Simulation summary

| crystal | theory | remark | calculated band gap excluding tail states [eV] |
|---|---|---|---|
| non-crystalline germanium-silicon-arsenic-tellurium (11.5 at.% Ge, 13 at.% Si, 24 at.% As and 51.5 at.% Te) | HSE06 | a learned potential made the glass | 1.49 |
| amorphous Ge19As14S67 | HSE06 | a learned potential made the glass | 3.05 |
| non-crystalline germanium-arsenic-tellurium-selenium (18 at.% Ge, 27 at.% As, 26.9 at.% Te and 28.1 at.% Se) | HSE06 | a learned potential made the glass | 1.67 |
| non-crystalline germanium-arsenic-antimony-tellurium (11.5 at.% Ge, 24 at.% As, 13 at.% Sb and 51.5 at.% Te) | HSE06 | a learned potential made the glass | 1.29 |
| non-crystalline gallium-germanium-sulfur (7 at.% Ga, 9 at.% Ge and 84 at.% S) | r2SCAN+D3 | a learned potential made the glass | 1.87 |